First-principles data

Be2Zn2Te3S (space group Cm); HSE06 hybrid DFT (remark: doubtful: it includes the strain energy of another functional's geometry); energy of mixing from BeZnTe2 and BeZnS2 in the R3m structure: 88.95 meV/atom